[r²SCAN] LiBi in No. 123, silver substitutional on bismuth, 1 in 16: mean density of states in a window of roughly ±0.4 eV centred on E_F = 0.317 states/eV per atom
[GGA-PBEsol] TaNbCN in No. 156, selenium substitutional on nitrogen, 25% Se (remark: doubtful: the average over energy may be far from the value at the Fermi level itself, and can even change the other way): mean density of states in a window of roughly ±0.4 eV centred on E_F = 0.452 states/eV per atom
[GGA-PBEsol] Ta2Nb4CN2 in C2, Pb substituting for Nb (site 1 of 2), 25% Pb: mean density of states in a window of roughly ±0.4 eV centred on E_F = 0.470 states/eV per atom
[GGA-PBE] CSi₃ in No. 160, neutral silicon vacancy defect (next to 4 Si), 28-atom cell (remark: doubtful): mean density of states in a window of roughly ±0.4 eV centred on E_F = 0.170 states/eV per atom